Calculated properties

Q: What does DFT (r2SCAN) give for the (010) surface of PTO (PbTiO$_3$) in P2/c (top layer Pb, then 2 O and Ti)?
A: The average surface stress (f$_{xx}$ + f$_{yy}$)/2 (positive in tension) is 0.3 N/m.

Q: What does r2SCAN+rVV10 give for the (011) surface of K2MoOCl5 in Pnma (ending in KCl over Cl and OCl)?
A: The average surface stress (f$_{xx}$ + f$_{yy}$)/2 (positive in tension) is 0.0 N/m.

Q: What does DFT (r2SCAN) give for a GdSnO(101) slab in P4/nmm (top layer Sn, then O)?
A: The average surface stress (f$_{xx}$ + f$_{yy}$)/2 (positive in tension) is 0.5 N/m.

Q: What does DFT (r2SCAN) give for the (101) surface of Fe7Si in I4/mmm (ending in half a plane of Si over Fe)?
A: The average surface stress (f$_{xx}$ + f$_{yy}$)/2 (positive in tension) is 1.6 N/m.